With PBEsol, we obtain for a substitutional O impurity at the B site in Co₂B (No. 140) (1 in 8) a lattice parameter a of 4.904 Å, a lattice constant c of 4.243 Å, a ⟨d⟩ from the doped site to its 10 NNs of 2.176 Å and a ΔV/V (per-atom volumes) of 1.708 %.
With PBE+D3(BJ), we obtain for a sheet of HfSn2Se6 (C2/m) (1 layer) a cleavage energy Ecl of 0.4 J m⁻².
With rSCAN, we obtain for a two-dimensional structure of epsilon-InSe (No. 187) (2 layers) an ionization energy of 6.0 eV.
Calculations on a (100)-oriented surface of HgZn₂SeTe₂ (No. 44) (8.6 Å film) with HSE06@PBE yield a calculated Eg (direct) of 1.941 eV.